When a Zn atom (bonded to 4 O; 3.84 Å from the defect) at an O vacancy (charge 0; the missing O was bonded to 1 In and 2 Ga; nearest metals In at 1.6 Å, Ga at 1.6 Å, Ga at 2.5 Å, Ga at 3.3 Å and Ga at 3.6 Å) in a-InGaZnO4 at a low density of 4.75 g/cm³ is calculated with HSE06 on r2SCAN geometries (remark: such values missed their lab check; a learned potential made the glass; includes a lasting rearrangement of the glass), the C_Q (e²qQ/h) of ⁶⁷Zn is 32.3 MHz.